amorphous In-Ga-Zn oxide (In:Ga:Zn = 2:1:2), Ga atom (bonded to 4 O at 1.82 to 1.88 Å) (the lower in coupling of 2 such), defect-free, quenched sample 1; r2SCAN meta-GGA (remark: such values missed their lab check; a learned potential made the glass); ⁷¹Ga QCC (C_Q) -17.3 MHz; η$_Q$ 0.39
Ga$_2$O$_3$ in the amorphous state, Ga atom (with a share of the trapped electrons; neighbours O at 1.87, 1.87 and 1.97 Å; nearest metal Ga at 2.45 Å; 1.27 Å from the defect) at an O vacancy (charge 0; the missing O was bonded to 3 Ga; nearest metals Ga at 1.3 Å, Ga at 1.7 Å, Ga at 3.0 Å, Ga at 3.2 Å and Ga at 3.3 Å); HSE06 on r²SCAN geometries (remark: such values missed their lab check; a learned potential made the glass; includes a lasting rearrangement of the glass); ⁷¹Ga QCC (C_Q) 21.8 MHz; η$_Q$ 0.60
amorphous multicomponent oxide with In, Ga and Zn cations in a mole ratio of 1:1:4, Ga atom (bonded to 4 O; 2.50 Å from the defect) at interstitial H (charge -1; as a hydroxyl; nearest metals Ga at 2.5 Å, Zn at 2.6 Å, Zn at 2.6 Å, In at 2.6 Å and Zn at 2.7 Å); LAK on r²SCAN geometries (remark: such values missed their lab check; a learned potential made the glass; it may ionize in a larger cell; metals trap two of the electrons, and in HSE06 such forms are almost never as stable as charge +1); ⁷¹Ga QCC (C_Q) -6.0 MHz
amorphous multicomponent oxide with In, Ga and Zn cations in a mole ratio of 2:3:1, Ga atom (bonded to 4 O at 1.80 to 1.89 Å) (the lower in coupling of 2 such), defect-free quenched configuration #1; r²SCAN with semicore states (remark: such values missed their lab check; a learned potential made the glass); ⁷¹Ga QCC (C_Q) 15.8 MHz